r²SCAN+rVV10 run on SiTeTh (space group I4/mmm, No. 139) finished: K0 = 81 GPa
r²SCAN+rVV10 run on Mg2Mo3O8 (space group P6_3mc, No. 186) finished: K0 = 184 GPa